Computed values

According to r²SCAN, a (110)-oriented surface of MgIr₄ in No. 87 (8.6 Å film) has a ⟨dNN⟩ of 2.570 angstrom, a vertical distance between the film's topmost and bottommost nuclei of 7.313 angstrom and a shortest interatomic distance of 2.554 angstrom. At the PET-OMat-S (machine-learned potential) level, rock-salt YS in Fm-3m shows a formation enthalpy of -2.02 eV atom⁻¹. According to HISS, the (110) surface of Co2ZnGe in P4/mmm (4.0 Å film) has a net magnetic moment μ of 0.93 μB/atom. At the BEEF-vdW level, Ti₂PtAl₃ in No. 194 shows an electronic density of states near the Fermi level (within about 0.4 eV) of 0.891 states/eV per atom, a spin polarization P close to the Fermi level of -7.70 % and a max. atomic spin moment ms of 0.409 μB.